Calculated properties

| formula | symmetry | case | functional | work function [eV] |
|---|---|---|---|---|
| Ta$_5$Fe(110) surface | #123 | 9.0 Å thin film | DFT-HSE06 | 4.74 |
| Ta5W4Pt | P4/mmm | (110) surface, 9.1 Å film | DFT-HSE06 | 4.83 |
| NbWS$_3$Se | #11 | two-dimensional crystal, layer count 2 | DFT (LDA) | 5.89 |
| SrAl(10$\bar{1}$0) surface | #194 | 11.6 Å thin film | MS-PBEl | 2.56 |